DFT results

Compound & Space group & Theory & Remark & Effective mass of electrons [m_e] \\
\hline
Zn$_3$AgKS$_2$O$_2$ & Cm, #8 & r2SCAN+rVV10 & - & 0.23 \\
MgCaSbI & R-3m, #166 & mBEEF & - & 0.39 \\
half-Heusler PdTiGe & - & v2-sregTM & - & 1.10 \\
InYSe$_2$ & R3m, #160 & DFT (LDA) & - & 0.42 \\
AgBS$_2$ & C2/c, #15 & rVV10 & - & 0.81 \\
Ge$_2$SSe$_3$ & C2, #5 & optB88-vdW & - & 0.85 \\
Ba2LaAsO6 & C2/m & PBEsol+D3 & doubtful & 0.49 \\
YIn$_2$Sc$_2$N$_5$ & R3m, #160 & DFT (PBEsol) & - & 0.55 \\
BiLa$_3$O$_3$ & C2/m, #12 & hybrid DFT (HSE06) & - & 0.72 \\
AlBN$_2$ & P-4m2, #115 & DFT (PBEsol) & - & 0.43 \\
BiSbS$_2$Te & P2/m, #10 & r2SCAN+D3(BJ) & - & 0.20 \\
InCd$_2$LiSe$_2$S$_2$ & Fmm2, #42 & DFT (PBEsol) & - & 0.16 \\
ZnHg$_2$CdS$_4$ & I-42m, #121 & DFT (r2SCAN) & - & 0.09 \\
BiZnO$_2$I & I4mm, #107 & r2SCAN+D4 & - & 0.28 \\
SrBaC$_2$O$_6$ & Pm, #6 & vdW-DF3-opt2 & - & 1.34 \\
CaH$_4$O$_2$BrCl & Imm2, #44 & DFT (PBEsol) & - & 0.46 \\